ScPt in #221, on the lattice of ScRu | DFT (LDA) | calculated band gap 0.00 eV; vs measured: unstrained ScPt (CsCl type, Pm-3m): band gap 0 eV (a metal, no gap)